Simulation summary

- orthorhombic TiGe₂O₆ in C222, No. 21, pressure: 2.5 GPa: DFT-PBEsol lattice parameter a 5.333 Å, lattice constant b 9.633 Å, c lattice constant 6.027 Å, crystallographic density D_x 3.101 g/cm3, average nearest-neighbour interatomic distance 1.738 Å, d_min(Ti–first shell) 1.788 Å
- orthorhombic AuAlSe₂ in Pmn2₁, No. 31: PET-OMat-S+D3(BJ) (machine-learned potential) mean atomic volume 23.2 Å3/atom
- MnCu7Sb4 in Amm2, +2% uniaxial strain along [001]: DFT-PBE maximum first-shell bond length around manganese 2.862 Å, average transverse strain -0.738 %
- orthorhombic Hf₃NbO₈ in Pmm2, No. 25, -2.25% [001] uniaxial strain: DFT-PBE (remark: doubtful) electronic density of states near the Fermi level (within about 0.4 eV) 0.307 states/eV per atom